DFT results

At the SevenNet-0 (machine-learned potential) level, CuNiPdSi₃Y₃ (space group P6̄) shows a G_H of 18.64 GPa, a VRH Young's modulus of 52.60 GPa, a single-crystal elastic constant C11 of 112.8 GPa, a single-crystal elastic constant C12 of 86.59 GPa, a single-crystal elastic constant C13 of 91.57 GPa and a single-crystal elastic constant C33 of 127.3 GPa. At the PET-OMAD-S (machine-learned potential) level, ordered ZnSn₀.₇₅Si₀.₂₅As₂ (space group C2) shows a G_H of 29.12 GPa, a VRH Young's modulus of 75.02 GPa, a Poisson's ratio (Voigt–Reuss–Hill average) of 0.288, a longitudinal sound speed in the polycrystalline material of 4.275 km/s, a v_t (polycrystal) of 2.332 km/s and a Debye temperature from elastic wave velocities of 267.9 K. At the r²SCAN level, Cs2CuAuC4 (space group P4/mmm) shows a G_H of 13.71 GPa, a VRH Young's modulus of 35.79 GPa, a single-crystal elastic constant C11 of 23.95 GPa, a single-crystal elastic constant C12 of 15.29 GPa and a single-crystal elastic constant C13 of 0.29 GPa. At the PET-OMat-S (machine-learned potential) level, CoEuP₂Rh₄ (space group Immm) shows a G_H of 72.28 GPa, a VRH Young's modulus of 189.0 GPa, a Poisson's ratio (Voigt–Reuss–Hill average) of 0.308, a longitudinal sound speed in the polycrystalline material of 5.267 km/s, a v_t (polycrystal) of 2.776 km/s and a Debye temperature from elastic wave velocities of 373.5 K. At the PET-MAD-S 1.6+D3(BJ) (machine-learned potential) level, FrCu3S2 (space group P-3m1) (remark: doubtful: it relaxed to a cell whose proportions differ from the given one's by over 8%) shows a G_H of 6.64 GPa, a VRH Young's modulus of 17.49 GPa, a single-crystal elastic constant C11 of 27.88 GPa, a single-crystal elastic constant C12 of 7.30 GPa, a single-crystal elastic constant C13 of 14.54 GPa and a single-crystal elastic constant C33 of 16.19 GPa. At the PET-OMAD-S (machine-learned potential) level, ordered Ga₀.₅Al₀.₅As₀.₅Sb₀.₅ (space group P2/m) shows a G_H of 26.22 GPa, a VRH Young's modulus of 67.23 GPa, a Poisson's ratio (Voigt–Reuss–Hill average) of 0.282, an empirically predicted hardness H_V of 3.959 GPa, a longitudinal sound speed in the polycrystalline material of 4.323 km/s and a v_t (polycrystal) of 2.382 km/s. At the PET-OMat-S (machine-learned potential) level, SrAg2Pt (space group Cmcm) shows a G_H of 21.27 GPa, a VRH Young's modulus of 56.77 GPa, a Poisson's ratio (Voigt–Reuss–Hill average) of 0.335, a longitudinal sound speed in the polycrystalline material of 3.071 km/s, a v_t (polycrystal) of 1.530 km/s and a Debye temperature from elastic wave velocities of 180.3 K. At the MACE-MPA-0 (machine-learned potential) level, BaMgZnBi2 (space group Cmc21) shows a G_H of 14.82 GPa, a VRH Young's modulus of 38.64 GPa, a Poisson's ratio (Voigt–Reuss–Hill average) of 0.303, a longitudinal sound speed in the polycrystalline material of 2.791 km/s, a v_t (polycrystal) of 1.483 km/s and a Debye temperature from elastic wave velocities of 155.8 K. At the MACE-MPA-0 (machine-learned potential) level, B₂GeNb₄Se (space group P6̄m2) shows a G_H of 78.04 GPa, a VRH Young's modulus of 199.1 GPa, a single-crystal elastic constant C11 of 242.6 GPa, a single-crystal elastic constant C12 of 65.74 GPa, a single-crystal elastic constant C13 of 123.2 GPa and a single-crystal elastic constant C33 of 229.9 GPa. According to CHGNet 0.3.0 (machine-learned potential), Br₅CrCs₂O (space group I4mm) has a G_H of 2.14 GPa, a VRH Young's modulus of 6.00 GPa, a single-crystal elastic constant C11 of 16.15 GPa, a single-crystal elastic constant C12 of 6.28 GPa, a single-crystal elastic constant C13 of 9.23 GPa and a single-crystal elastic constant C33 of 11.07 GPa. At the PET-OMat-S (machine-learned potential) level, Br₂Cl₄CsPtRb (space group I4̄m2) shows a G_H of 5.51 GPa, a VRH Young's modulus of 13.47 GPa, a single-crystal elastic constant C11 of 16.37 GPa, a single-crystal elastic constant C12 of 4.63 GPa, a single-crystal elastic constant C13 of 4.85 GPa and a single-crystal elastic constant C33 of 11.95 GPa. According to PET-MAD-S 1.6 (machine-learned potential), BeZn5Se2Te4 (space group P3m1) has a G_H of 27.60 GPa, a VRH Young's modulus of 70.35 GPa, a single-crystal elastic constant C11 of 89.58 GPa, a single-crystal elastic constant C12 of 36.00 GPa, a single-crystal elastic constant C13 of 26.94 GPa and a single-crystal elastic constant C33 of 109.4 GPa. At the PET-OMat-S (machine-learned potential) level, Au₄CuGa₂Mn (space group P4/mmm) (remark: not the ground state) shows a G_H of 14.07 GPa, a VRH Young's modulus of 40.48 GPa, a single-crystal elastic constant C11 of 149.0 GPa, a single-crystal elastic constant C12 of 67.97 GPa, a single-crystal elastic constant C13 of 108.4 GPa and a single-crystal elastic constant C33 of 117.0 GPa. According to r²SCAN, AuCsHgS₂ (space group Cmme) has a G_H of 5.51 GPa, a VRH Young's modulus of 15.15 GPa, a Poisson's ratio (Voigt–Reuss–Hill average) of 0.374, a longitudinal sound speed in the polycrystalline material of 2.024 km/s and a v_t (polycrystal) of 0.908 km/s. At the PET-OMAD-S (machine-learned potential) level, CaMg2BN3 (space group I4/mmm) shows a G_H of 42.66 GPa, a VRH Young's modulus of 112.5 GPa, a single-crystal elastic constant C11 of 162.3 GPa, a single-crystal elastic constant C12 of 83.93 GPa, a single-crystal elastic constant C13 of 66.30 GPa and a single-crystal elastic constant C33 of 170.6 GPa. At the PET-OMAD-S+D3(BJ) (machine-learned potential) level, ordered In₀.₈Ga₀.₂N (space group I4̄m2) shows a G_H of 55.39 GPa, a VRH Young's modulus of 147.4 GPa, a single-crystal elastic constant C11 of 238.3 GPa, a single-crystal elastic constant C12 of 70.97 GPa, a single-crystal elastic constant C13 of 124.6 GPa and a single-crystal elastic constant C33 of 190.6 GPa. According to PET-OMat-S (machine-learned potential), Mg₂S₅Se₂Zn₅ (space group Cm) has a G_H of 26.59 GPa, a VRH Young's modulus of 69.51 GPa, a Poisson's ratio (Voigt–Reuss–Hill average) of 0.307, a longitudinal sound speed in the polycrystalline material of 5.050 km/s, a v_t (polycrystal) of 2.664 km/s and a Debye temperature from elastic wave velocities of 316.6 K. At the SevenNet-l3i5 (machine-learned potential) level, O₂Sc₃Sn (space group P6₃/mmc) (at the lattice parameters of Sc₃SnN₂) shows a G_H of 60.81 GPa, a VRH Young's modulus of 157.5 GPa, a single-crystal elastic constant C11 of 191.3 GPa, a single-crystal elastic constant C12 of 91.50 GPa, a single-crystal elastic constant C13 of 90.32 GPa and a single-crystal elastic constant C33 of 229.5 GPa. At the PET-OMat-S+D3(BJ) (machine-learned potential) level, AgLuSSe (space group C2/m) shows a G_H of 16.84 GPa, a VRH Young's modulus of 45.67 GPa, a Poisson's ratio (Voigt–Reuss–Hill average) of 0.356, a longitudinal sound speed in the polycrystalline material of 3.261 km/s, a v_t (polycrystal) of 1.542 km/s and a Debye temperature from elastic wave velocities of 181.4 K. At the PET-OMAD-S+D3(BJ) (machine-learned potential) level, Cd6HgSe7 (space group R3m) shows a G_H of 13.25 GPa, a VRH Young's modulus of 36.85 GPa, a single-crystal elastic constant C11 of 79.07 GPa, a single-crystal elastic constant C12 of 47.16 GPa, a single-crystal elastic constant C13 of 42.63 GPa and a single-crystal elastic constant C33 of 83.27 GPa. At the SevenNet-0 (machine-learned potential) level, ordered Sr₀.₅Ca₀.₅HfO₃ (space group Pmn2₁) shows a G_H of 87.57 GPa, a VRH Young's modulus of 221.5 GPa, a Poisson's ratio (Voigt–Reuss–Hill average) of 0.265, a longitudinal sound speed in the polycrystalline material of 6.171 km/s, a v_t (polycrystal) of 3.491 km/s and a Debye temperature from elastic wave velocities of 486.4 K. According to MACE-MPA-0+D3(BJ) (machine-learned potential), Al₂BaGeO₆ (space group R3̄) has a G_H of 47.66 GPa, a VRH Young's modulus of 126.3 GPa, a single-crystal elastic constant C11 of 287.4 GPa, a single-crystal elastic constant C12 of 95.49 GPa, a single-crystal elastic constant C13 of 41.81 GPa and a single-crystal elastic constant C33 of 187.4 GPa. According to PBEsol, NbNi₇ (space group Fm3̄m) has a G_H of 93.72 GPa, a VRH Young's modulus of 247.1 GPa, a single-crystal elastic constant C11 of 298.8 GPa, a single-crystal elastic constant C12 of 190.5 GPa, a single-crystal elastic constant C44 of 135.2 GPa and a Poisson's ratio (Voigt–Reuss–Hill average) of 0.318. According to PET-OMAD-S (machine-learned potential), Al₆Nb (space group C2/m) has a G_H of 45.25 GPa, a VRH Young's modulus of 116.9 GPa, a Poisson's ratio (Voigt–Reuss–Hill average) of 0.292, a longitudinal sound speed in the polycrystalline material of 6.463 km/s, a v_t (polycrystal) of 3.502 km/s and a Debye temperature from elastic wave velocities of 458.1 K.